Calculated properties

Cd₂Hg₂SeTe₃ in P3m1; HSE03; mean atomic volume: 34.0 Å3/atom
PH₄Br in P4/nmm, +4.5% shear strain between [100] and [001]; rVV10; lowest zone-center optical phonon frequency (negative if imaginary): 59.46 1/cm
Sr₂AgO₂Br in R3̄m; PBEsol (remark: without LO-TO splitting); ω_max(Γ): 545 1/cm
TaW₃ in P2/m; PBEsol; mean atomic volume: 16.1 Å3/atom
NaRhSe2 in R3m; LDA; calculated band gap: 0.49 eV
SnGe3Si2N8 in R3m; r2SCAN; E_f: -0.28 eV/atom
Hf₂Ti₂CN₃ in Pmmm; PET-OMAD-S (machine-learned potential); bulk elastic modulus: 264 GPa
Zn₆SeS₅ in P31m; r2SCAN; E_f: -0.95 eV/atom
tetragonal SiS₂, -3% uniaxial strain along [001]; PBEsol on HSE06 bands + SOC; orientation-averaged electron mobility at 300 K: 121.0 cm²/(V s); electron mobility along the stress direction at 300 K: 152.1 cm²/(V s); mean transverse electron mobility (⊥ to the loading axis, 300 K): 105.5 cm²/(V s); 300 K hole mobility μp, avg. over crystal directions: 24.18 cm²/(V s); hole mobility along the stress direction at 300 K: 25.37 cm²/(V s); mean transverse hole mobility μh (⊥ loading axis, T = 300 K): 23.59 cm²/(V s)
AgLiAl₂Se₄ in I4̄; PBEsol; E_f: -0.82 eV/atom
GaAl₂NAs₂ in Cm; HSE06; average DOS within approximately ±0.4 eV of the Fermi level: 0.059 states/eV per atom
ordered Mg₀.₂Cd₀.₈S in R3m, -2.4% biaxial strain in the (11-20) plane; rev-vdW-DF2; calculated minimum direct band gap: 1.187 eV
ZrTa2Mo in P4/mmm; PBEsol; Debye temperature (elastic): 236.2 K
Zn5InTe in P4/mmm; HSE06; calculated band gap: 0.00 eV
LaYO₃ in P2₁/m; PBEsol; lowest zone-center optical phonon frequency (negative if imaginary): 95.21 1/cm; average high-frequency dielectric constant: 3.823; long-wavelength index of refraction (isotropic average): 1.955
TiMnRhGe in F4̄3m; PBEsol; mean atomic volume: 13.0 Å3/atom
ZrVSn in P4/nmm; HSE06; mean atomic volume: 19.3 Å3/atom
Rb₂HfF₄Cl₂ in C2/m; PBEsol; bulk elastic modulus: 16 GPa
Ga₃ScO₆ in R3̄; r2SCAN+D3(BJ); lowest zone-center optical phonon frequency (negative if imaginary): 74.12 1/cm; average high-frequency dielectric constant: 4.197; long-wavelength index of refraction (isotropic average): 2.049; optical birefringence (extraordinary minus ordinary): -0.030
Cr₂MoVN₄ in P3m1, +1.6% biaxial strain in the (0001) plane; MACE-MPA-0 (machine-learned potential); lowest zone-center optical phonon frequency (negative if imaginary): 117.7 1/cm
NaLi₃Zr₂Se₆ in C2; LAK (remark: doubtful: it includes the strain energy of another functional's geometry); E_f: -1.47 eV/atom
CaInP in P3m1; HLE17; electron effective mass m*: 0.42 m0
BaCu₂P₄ in I4/mmm; PBEsol; c33: 119.8 GPa; c44: 30.92 GPa; VRH Poisson's ratio: 0.354; isotropic aggregate VP: 5.049 km s⁻¹; polycrystalline shear wave velocity: 2.401 km s⁻¹; Debye temperature (elastic): 304.2 K
In₃Ga₃N₄Sb₂ in P3m1; PBEsol; E_f: 0.00 eV/atom